First-principles data

Q: What does effective-mass theory with HSE06 parameters and dopant level give for Si with 4×10¹⁴ cm⁻³ Ga at +0.45% strain (remark: the next with an even envelope)?
A: The energy separation to the next level is 32.9 meV.

Task: estimate the VASP (PBEsol) result for Al-doped Si (3×10¹³ cm⁻³) under +0.38% strain (remark: the next with an even envelope).
Answer: energy separation to the next level 25.6 meV

Task: estimate the VASP (PBEsol) result for GaP:Mg ([Mg] = 1×10¹³ cm⁻³, ε = +0.44%) (remark: the next with an even envelope).
Answer: energy separation to the next level 23.0 meV

Q: What does VASP (r2SCAN) give for InP:Cd ([Cd] = 1×10¹³ cm⁻³, ε = +0.5%) (remark: the next with an even envelope)?
A: The energy separation to the next level is 23.5 meV.

Q: What does VASP (PBEsol) give for GaP with 1×10¹⁴ cm⁻³ Zn at +0.6% strain (remark: the next with an even envelope)?
A: The energy separation to the next level is 31.7 meV.

Task: estimate the VASP (PBEsol) result for Cd-doped GaP (1×10¹⁵ cm⁻³) under +0.39% strain (remark: the next with an even envelope).
Answer: energy separation to the next level 20.2 meV

Task: estimate the VASP (PBEsol) result for silicon doped with phosphorus at a concentration of 3.5×10¹⁴ cm⁻³ (remark: the next with an even envelope).
Answer: energy separation to the next level 7.21 meV

Q: What does VASP (r2SCAN) give for GaAs containing 4×10¹⁴ Si atoms/cm³ and strained by +0.3% (remark: the next with an even envelope)?
A: The energy separation to the next level is 12.2 meV.